the reaction Ru(cymene)(chd)* + O* → Ru(chd)* + cyclo[C(CH(CH3)2)CHCHC(CH3)(O)CHCH]* on Ru(10-11), chd: 1,3-cyclohexadiene, cymene: p-cymene by r2SCAN+rVV10//rev-vdW-DF2 (remark: this method puts whole depositions too far uphill; an adsorbate's ring lies on the surface, and has nearly left its metal) => reaction energy (each species adsorbed separately) -2.44 eV
rutile germanium dioxide in P4₂/mnm, tetragonal, F_O–V_O complex, charge 0, spin 1/2, about C2v symmetry, nucleus: O with 3 Ge at 1.88 to 1.89 Å, 4.37 Å from the atom with the most spin, mean of 4 alike by r2SCAN on HSE06 geometries => quadrupole coupling eQVzz/h of ¹⁷O 7.65 MHz, net spin on the atom (in its Voronoi cell) 0.005 electrons